Calculated properties

- amorphous Si₂N₂O with surface concentrations [NH₂] = 1.7 nm⁻², [OH] = 3.4 nm⁻² and [NH] = 3.4 nm⁻², etch step (*NH)2(*O)SiF + HF(g) → (*NH)(*O)SiF2 + *NH2 (HF breaking the Si-N back bond), 1.18 nm² cell, at the silicon atom that initially has bonds of 1.59 Å to fluorine, 1.64 Å to oxygen and 1.69 and 1.71 Å to nitrogen and loses the 1.71 Å bond: transition-state theory on rev-vdW-DF2//r2SCAN+rVV10 (remark: r2SCAN+rVV10 missed its lab check on barriers; a higher saddle may lie on the way; its edge-sharing tetrahedra may be unusually reactive; one patch of a glass that a learned potential made; one site of one small amorphous model; the surface is metastable, as it has a lower form) log10 of the elementary-step rate constant in s⁻¹ from the adsorbed state at T = 25 °C -8.1, log10 of the elementary-step rate constant in s⁻¹ from the adsorbed state at T = 250 °C 0.8, log10 of the elementary-step rate constant in s⁻¹ from the adsorbed state at T = 600 °C 5.5
- otherwise H-passivated Ge(110) surface, reaction B(CH3)3(g) → B(CH3)2* + CH3* (dissociative adsorption) at two bonded surface atoms (bare Ge and bare Ge), 1.36 nm² simulation cell: transition-state theory on r2SCAN+rVV10 (remark: this method missed its lab check on barriers) log10 k_ads→TS (k in s⁻¹) at 300 °C 6.3, log10 k_ads→TS (k in s⁻¹) at 400 °C 7.2, log10 k_ads→TS (k in s⁻¹) at 500 °C 7.8
- OH-terminated a-SiO₂, 4.1 OH/nm², etch step (*O)2SiF2 + HF(g) + NH3(g) → (*O)SiF3 + *OH + NH3(g) (HF breaking the Si-O back bond, with NH3 as the proton's relay; once the site has reacted with 1 HF), four-coordinate silicon site, initial bond distances 1.57 and 1.57 Å to fluorine, 1.61 and 1.61 Å to oxygen, 1.45 nm² cell: transition-state theory on r2SCAN+rVV10 (remark: this method missed its lab check on barriers; one patch of a glass that a learned potential made; one site of one small amorphous model; the products lie above the transition state; the surface is metastable, as it has a lower form) log10 k_ads→TS (s⁻¹) at 25 °C, adsorbed state as reactant 2.1, log10 k_ads→TS (s⁻¹) at 250 °C, adsorbed state as reactant 6.8, log10 k_ads→TS (s⁻¹) at 600 °C, adsorbed state as reactant 9.3
- OH-covered a-Al₂O₃ with 7.2 OH nm⁻², reaction O-H* + Si2Cl6 → O-Si(SiCl3)Cl2* + HCl (first ligand exchange; SiCl3 = trichlorosilyl), 1.11 nm² simulation cell: transition-state theory on ωB97M-V//r2SCAN+rVV10 (remark: r2SCAN+rVV10 missed its lab check on barriers; a higher saddle may lie on the way; one patch of a glass that a learned potential made; other bonds change too) log10 k_ads→TS (k in s⁻¹) at 100 °C 10.1, log10 k_ads→TS (k in s⁻¹) at 200 °C 10.6, log10 k_ads→TS (k in s⁻¹) at 300 °C 11.0, log10 k_ads→TS (k in s⁻¹) at 400 °C 11.2
- OH-terminated β-Ga₂O₃(010) with 5.8 terminal OH/nm² plus 5.8 bridging OH/nm², reaction O-H* + Ga(iPr)3 → O-Ga(iPr)2* + C3H8 (first ligand exchange), 1.37 nm² simulation cell: transition-state theory on r2SCAN+rVV10 (remark: this method missed its lab check on barriers) log10 k_ads→TS (k in s⁻¹) at 100 °C 2.6, log10 k_ads→TS (k in s⁻¹) at 200 °C 4.8, log10 k_ads→TS (k in s⁻¹) at 300 °C 6.3, log10 k_ads→TS (k in s⁻¹) at 400 °C 7.3
- (NH₂ + H)/Si(100)-(2×1) at one pair per dimer with all NH₂ along the same edge of the row, reaction N-H* + AlCl3 → N-AlCl2* + HCl (first ligand exchange), computational cell spanning 1.18 nm^2: transition-state theory on HSE06-D3(BJ)//r2SCAN+rVV10 with a ωB97M-V cluster correction (remark: r2SCAN+rVV10 missed its lab check on barriers; the products lie above the transition state; the saddle may be that of another motion) log10 surface reaction rate constant (s⁻¹, from the adsorbed state, 100 °C) 2.7, log10 surface reaction rate constant (s⁻¹, from the adsorbed state, 200 °C) 5.0, log10 surface reaction rate constant (s⁻¹, from the adsorbed state, 300 °C) 6.5, log10 surface reaction rate constant (s⁻¹, from the adsorbed state, 400 °C) 7.6
- hydroxylated monoclinic HfO2(001), with 7.6 bridging OH per nm², reaction O-AlMeCl* + H2O → O-AlCl(OH)* + CH4 (co-reactant's ligand exchange; following O-H* + AlMe2Cl → O-AlMeCl* + CH4; the grafted Al is bonded to two O and one OH of the surface), 1.06 nm² cell: transition-state theory on HSE06-D3(BJ)//r2SCAN+rVV10 (remark: r2SCAN+rVV10 missed its lab check on barriers; the barrier may be largely the molecule's release from another site) log10 surface reaction rate constant (s⁻¹, from the adsorbed state, 400 °C) 5.2
- otherwise hydrogen-terminated Ge(001) 2x1 surface, reaction Cl* + H* → HCl(g) (recombinative desorption) at facing atoms of two dimer rows (Ge-Cl and Sn-H), 2.56 nm² simulation cell: transition-state theory on rev-vdW-DF2//r2SCAN+rVV10 (remark: r2SCAN+rVV10 missed its lab check on barriers; the products lie above the transition state) log10 of the rate coefficient for crossing the barrier, in s⁻¹, at 300 °C -1.4, log10 of the rate coefficient for crossing the barrier, in s⁻¹, at 400 °C 0.8, log10 of the rate coefficient for crossing the barrier, in s⁻¹, at 500 °C 2.5
- β-Si3N4(0001) with 6.0 NH2 and 6.0 NH per nm², etch step (*N)2(*NH)SiCl + HF(g) + H2O(g) → (*N)2(*NH)SiF + HCl(g) + H2O(g) (HF replacing Cl, with H2O as the proton's relay), 1.50 nm² cell: transition-state theory on HSE06-D3(BJ)//r2SCAN+rVV10 (remark: r2SCAN+rVV10 missed its lab check on barriers; a higher saddle may lie on the way) log10 of the elementary-step rate constant in s⁻¹ from the adsorbed state at T = 25 °C -19.7, log10 of the elementary-step rate constant in s⁻¹ from the adsorbed state at T = 250 °C -5.3, log10 of the elementary-step rate constant in s⁻¹ from the adsorbed state at T = 600 °C 2.5
- hydroxylated bixbyite In2O3(111), with 3.4 bridging OH per nm², reaction OH* + tBuOH → OtBu* + H2O (surface group's replacement), 1.78 nm² cell: transition-state theory on RPBE//r2SCAN+rVV10 (remark: not checked against measurements; the barrier may be largely the molecule's release from another site; the product isn't quite the equation's; the products lie above the transition state) log10 k_ads→TS (k in s⁻¹) at 100 °C 8.3, log10 k_ads→TS (k in s⁻¹) at 200 °C 9.2, log10 k_ads→TS (k in s⁻¹) at 300 °C 9.9
- clean InN(10-10) surface, reaction GaCl3(g) → GaCl2* + Cl* (dissociative adsorption; GaCl2 goes to the In atom and Cl to the N atom) at two top atoms that face each other across a trough (bare In and bare N), 1.61 nm² simulation cell: transition-state theory on rev-vdW-DF2//r2SCAN+rVV10 (remark: r2SCAN+rVV10 missed its lab check on barriers; a carrier lies partly on the slab's underside) log10 k_ads→TS (k in s⁻¹) at 400 °C -1.0, log10 k_ads→TS (k in s⁻¹) at 550 °C 1.6, log10 k_ads→TS (k in s⁻¹) at 700 °C 3.4
- AlN(10-10) with Al-OH and N-H surface groups, one on each top Al and N atom, reaction O-H* + WF6 → O-WF5* + HF (first ligand exchange), 0.93 nm² simulation cell: transition-state theory on HSE06-D3(BJ)//r2SCAN+rVV10 (remark: r2SCAN+rVV10 missed its lab check on barriers; other bonds change too; the products lie above the transition state) log10 k_ads→TS (k in s⁻¹) at 100 °C 9.8, log10 k_ads→TS (k in s⁻¹) at 200 °C 10.5, log10 k_ads→TS (k in s⁻¹) at 300 °C 11.0, log10 k_ads→TS (k in s⁻¹) at 400 °C 11.4
- GaN(10-10) surface passivated with one fluorine atom on every top-layer gallium and one hydrogen atom on every top-layer nitrogen, etch step *Ga + *NH + HF(g) + NH3(g) → *Ga-F + *NH-H + NH3(g) (HF splitting its H-F bond over Ga and NH, with NH3 as the proton's relay), lateral cell size: 0.99 nm²: transition-state theory on RPBE//r2SCAN+rVV10 (remark: not checked against measurements; a barrierless path may exist; a higher saddle may lie on the way; the products lie above the transition state; the saddle covers only a later part of the step) base-10 logarithm of the rate constant k (s⁻¹) for crossing the activation barrier from the initial state of the reaction path at 25 °C -13.6, base-10 logarithm of the rate constant k (s⁻¹) for crossing the activation barrier from the initial state of the reaction path at 250 °C -2.4
- bare Cu2O(111), reaction InMe3 → InMe2* + Me* (dissociative adsorption), 1.24 nm² cell: transition-state theory on HSE06-D3(BJ)//r2SCAN+rVV10 (remark: r2SCAN+rVV10 missed its lab check on barriers; a lower path may exist; a more strongly bound state lies off this path; the gas binds more strongly elsewhere, from where a barrier would be higher; the reference surface relaxed to a lower form; the surface rearranged as it relaxed) log10 surface reaction rate constant (s⁻¹, from the adsorbed state, 100 °C) 10.0, log10 surface reaction rate constant (s⁻¹, from the adsorbed state, 200 °C) 10.5, log10 surface reaction rate constant (s⁻¹, from the adsorbed state, 300 °C) 10.8, log10 surface reaction rate constant (s⁻¹, from the adsorbed state, 400 °C) 11.1
- InP(110) clean surface, reaction H2S → SH* + H* (dissociative adsorption), 1.47 nm² simulation cell: transition-state theory on ωB97M-V//r2SCAN+rVV10 (remark: r2SCAN+rVV10 missed its lab check on barriers) log10 k_ads→TS (k in s⁻¹) at 300 °C 4.1, log10 k_ads→TS (k in s⁻¹) at 400 °C 5.5
- pristine GaP(110), etch step *PH2 + *PH → *P + PH3(g) (PH3 forming from PH2 and a neighbouring PH; once the site has reacted with 3 HBr), lateral cell size: 1.25 nm²: transition-state theory on rev-vdW-DF2//r2SCAN+rVV10 (remark: not checked against measurements; the initial surface may have a lower form; the products lie above the transition state) log10 rate constant for passage through the transition state (s⁻¹, T = 25 °C) -16.0, log10 rate constant for passage through the transition state (s⁻¹, T = 250 °C) -3.1, log10 rate constant for passage through the transition state (s⁻¹, T = 600 °C) 3.7
- clean InAs(110) surface, etch step *InBr2 + Br2(g) → *InBr2-Br + Br (on 1 As), where Br is shared with In (Br2 splitting its Br-Br bond; once the site has reacted with 2 Br2), in-plane supercell area: 1.57 nm2: transition-state theory on rev-vdW-DF2//r2SCAN+rVV10 (remark: not checked against measurements; a higher saddle may lie on the way; a lower path may exist; the saddle covers only a later part of the step; the saddle may be that of another motion) log10(k/s⁻¹) from the start of the reaction path at 25 °C 10.5, log10(k/s⁻¹) from the start of the reaction path at 250 °C 11.3, log10(k/s⁻¹) from the start of the reaction path at 600 °C 11.7
- otherwise H-covered 3C-SiC(001)-2×1, reaction NH2* → NH* + H* (decomposition of an adsorbed fragment; the group's H moves to a surface Si atom that is bonded to its site) at the two atoms of one dimer (Si-NH2 and bare Si), 1.52 nm² cell: transition-state theory on r2SCAN+rVV10 (remark: this method missed its lab check on barriers; the reference surface relaxed to a lower form) log10 of the rate coefficient for crossing the barrier, in s⁻¹, at 1100 °C 5.3, log10 of the rate coefficient for crossing the barrier, in s⁻¹, at 1350 °C 6.6, log10 of the rate coefficient for crossing the barrier, in s⁻¹, at 1600 °C 7.6
- (OH + H)/Si₀.₅Ge₀.₅(100) (one Si–OH and one Ge–H per dimer, alternate sides of the row), etch step (*Ge)2(*GeH)Si(OH) + H2O(g) + H2O(g) → (*Ge)2Si(OH)2 + *GeH2 + H2O(g) (H2O breaking the Si-Ge dimer bond, with a second H2O as the proton's relay), Si center, neighbors before reaction O (1.66 Å), Ge (2.39 Å), Ge (2.39 Å) and Ge (2.46 Å), scission of the 2.46 Å bond, 1.22 nm² cell: transition-state theory on r2SCAN+rVV10 (remark: this method missed its lab check on barriers; a higher saddle may lie on the way; one random arrangement of the alloy) log10 of the elementary-step rate constant in s⁻¹ from the adsorbed state at T = 25 °C -5.8, log10 of the elementary-step rate constant in s⁻¹ from the adsorbed state at T = 250 °C 1.2, log10 of the elementary-step rate constant in s⁻¹ from the adsorbed state at T = 600 °C 4.9
- hydroxylated rutile SnO₂(110) with 4.7 terminal OH and 4.7 bridging OH per nm², reaction O-GaCl2* + H2O → O-GaCl(OH)* + HCl (co-reactant's ligand exchange; following O-H* + GaCl3 → O-GaCl2* + HCl; the grafted Ga is bonded to one O and one OH of the surface), 1.29 nm² simulation cell: transition-state theory on rev-vdW-DF2//r2SCAN+rVV10 (remark: r2SCAN+rVV10 missed its lab check on barriers; sensitive to the slab's thickness; the products lie above the transition state) log10 k_ads→TS (k in s⁻¹) at 300 °C 5.9, log10 k_ads→TS (k in s⁻¹) at 400 °C 7.0
- ZnF₂(110) carrying one additional ZnF₂ formula unit, ligand transfer F* + AlCl(CH3)2 → Cl* + AlF(CH3)2, which hands Cl to the added Zn atom (originally bonded to 5 F), in-plane supercell area: 1.65 nm2: transition-state theory on HSE06-D3(BJ)//r2SCAN+rVV10 (remark: r2SCAN+rVV10 missed its lab check on barriers; a higher saddle may lie on the way; the products lie above the transition state) log10 k_ads→TS (s⁻¹) at 150 °C, adsorbed state as reactant 9.4, log10 k_ads→TS (s⁻¹) at 250 °C, adsorbed state as reactant 10.2, log10 k_ads→TS (s⁻¹) at 350 °C, adsorbed state as reactant 10.7
- hydroxylated monoclinic ZrO₂(-111) with 4.5 bridging OH/nm², reaction O-H* + ZrBr4 → O-ZrBr3* + HBr (first ligand exchange), 1.33 nm² simulation cell: transition-state theory on r2SCAN+rVV10 (remark: this method missed its lab check on barriers; the products lie above the transition state) log10 k_ads→TS (k in s⁻¹) at 100 °C 1.9, log10 k_ads→TS (k in s⁻¹) at 200 °C 4.0, log10 k_ads→TS (k in s⁻¹) at 300 °C 5.4, log10 k_ads→TS (k in s⁻¹) at 400 °C 6.4
- otherwise uncovered (110) surface of InSb, reaction CH3* + H* → CH4(g) (recombinative desorption) at two top atoms that face each other across a trough (In-CH3 and Sb-H), 1.80 nm² simulation cell: transition-state theory on RPBE//r2SCAN+rVV10 (remark: r2SCAN+rVV10 missed its lab check on barriers) log10 of the rate coefficient for crossing the barrier, in s⁻¹, at 300 °C 4.3, log10 of the rate coefficient for crossing the barrier, in s⁻¹, at 400 °C 5.4, log10 of the rate coefficient for crossing the barrier, in s⁻¹, at 500 °C 6.3
- otherwise uncovered (110) surface of GaAs, reaction SH* → S* + H* (decomposition of an adsorbed fragment; the group's H moves to a surface As atom that is bonded to its site) at two bonded surface atoms (Ga-SH and As-H), 1.35 nm² simulation cell: transition-state theory on HSE06-D3(BJ)//r2SCAN+rVV10 (remark: r2SCAN+rVV10 missed its lab check on barriers) log10 of the rate coefficient for crossing the barrier, in s⁻¹, at 400 °C -2.0, log10 of the rate coefficient for crossing the barrier, in s⁻¹, at 550 °C 0.7, log10 of the rate coefficient for crossing the barrier, in s⁻¹, at 700 °C 2.5
- bare NiO(100), etch step CCl4(g) → CCl3 (on 2 Ni) + Cl (on 1 Ni), where the CCl3 is held only through its Cl, with no bond from its C to the surface (CCl4 breaking its C-Cl bond), 1.38 nm² cell: transition-state theory on rev-vdW-DF2//r2SCAN+rVV10 (remark: not checked against measurements; a spin crossing wasn't calculated; its electronic state is in doubt; no Hubbard U) log10 k_ads→TS (s⁻¹) at 25 °C, adsorbed state as reactant 9.1, log10 k_ads→TS (s⁻¹) at 250 °C, adsorbed state as reactant 11.0, log10 k_ads→TS (s⁻¹) at 600 °C, adsorbed state as reactant 12.0
- otherwise clean GaAs(110), reaction H* + H* → H2(g) (recombinative desorption) at two bonded surface atoms (Ga-H and N-H), 1.35 nm² cell: transition-state theory on ωB97M-V//r2SCAN+rVV10 (remark: r2SCAN+rVV10 missed its lab check on barriers) log10 of the rate coefficient for crossing the barrier, in s⁻¹, at 400 °C -2.4, log10 of the rate coefficient for crossing the barrier, in s⁻¹, at 550 °C 0.4, log10 of the rate coefficient for crossing the barrier, in s⁻¹, at 700 °C 2.4
- (0001) LaF₃ surface, ligand transfer F* + AlCl2(CH3) → Cl* + AlFCl(CH3), which hands Cl to a top La atom (originally bonded to 9 F), in-plane supercell area: 1.33 nm2: transition-state theory on RPBE//r2SCAN+rVV10 (remark: r2SCAN+rVV10 missed its lab check on barriers; a higher saddle may lie on the way; a lower path may exist; other bonds change too) log10 k_ads→TS (s⁻¹) at 150 °C, adsorbed state as reactant 0.1, log10 k_ads→TS (s⁻¹) at 250 °C, adsorbed state as reactant 2.4, log10 k_ads→TS (s⁻¹) at 350 °C, adsorbed state as reactant 4.0
- W(110) at a terrace loading of 0.9 F/nm², etch step *WO + *F → WOF(g) (the W is an adatom, and takes F from the terrace), in-plane supercell area: 1.13 nm2: transition-state theory on rev-vdW-DF2//r2SCAN+rVV10 (remark: not checked against measurements; a higher saddle may lie on the way; the products lie above the transition state; the saddle may be that of another motion) log10 of the rate coefficient for barrier crossing in s⁻¹ at 25 °C 9.0, log10 of the rate coefficient for barrier crossing in s⁻¹ at 250 °C 10.6, log10 of the rate coefficient for barrier crossing in s⁻¹ at 600 °C 11.5
- Ru(10-10) at a terrace loading of 4.4 F/nm², etch step *RuO + *F → RuOF(g) (the Ru is an adatom, and takes F from the terrace), in-plane supercell area: 0.92 nm2: transition-state theory on r2SCAN+rVV10 (remark: not checked against measurements; its electronic state is in doubt; r2SCAN+rVV10's magnetism here may be an artefact; the products lie above the transition state; the saddle may be that of another motion) log10 of the rate coefficient for barrier crossing in s⁻¹ at 25 °C 10.3, log10 of the rate coefficient for barrier crossing in s⁻¹ at 250 °C 11.4, log10 of the rate coefficient for barrier crossing in s⁻¹ at 600 °C 12.0
- Cu(111) surface, no adsorbates or surface termination groups, reaction CCTBA → CO* + C11H10Co2O5* (dissociative adsorption), 0.88 nm² simulation cell: transition-state theory on r2SCAN+rVV10 (remark: this method missed its lab check on barriers) log10 k_ads→TS (k in s⁻¹) at 100 °C 9.8, log10 k_ads→TS (k in s⁻¹) at 200 °C 10.4, log10 k_ads→TS (k in s⁻¹) at 300 °C 10.8, log10 k_ads→TS (k in s⁻¹) at 400 °C 11.1
- otherwise uncovered (110) surface of AlSb, reaction H* + H* → H2(g) (recombinative desorption) at two top atoms that face each other across a trough (Al-H and Sb-H), 1.61 nm² simulation cell: transition-state theory on RPBE//r2SCAN+rVV10 (remark: r2SCAN+rVV10 missed its lab check on barriers) log10 of the rate coefficient for crossing the barrier, in s⁻¹, at 400 °C 9.1, log10 of the rate coefficient for crossing the barrier, in s⁻¹, at 550 °C 9.8, log10 of the rate coefficient for crossing the barrier, in s⁻¹, at 700 °C 10.3
- Y₂O₃ (bixbyite), (111) surface, no adsorbates, ligand transfer O* + SO2Cl2 → O-SO2Cl* + Cl*, which hands Cl to a top Y atom (originally bonded to 5 O), in-plane supercell area: 1.94 nm2: transition-state theory on ωB97M-V//r2SCAN+rVV10 (remark: not checked against measurements; a barrierless path may exist; a higher saddle may lie on the way; the saddle covers only a later part of the step) log10 k_ads→TS (s⁻¹) at 150 °C, adsorbed state as reactant 8.6, log10 k_ads→TS (s⁻¹) at 250 °C, adsorbed state as reactant 9.4, log10 k_ads→TS (s⁻¹) at 350 °C, adsorbed state as reactant 10.0